DFT results

* Na2GeS3 [P2_1/c]: DFT (PBEsol) enthalpy of formation -0.86 eV/atom